Simulation summary

PET-OMAD-S (machine-learned potential) predicts that Sr2Si (Pnma, orthorhombic) has an incompressibility of 29 GPa.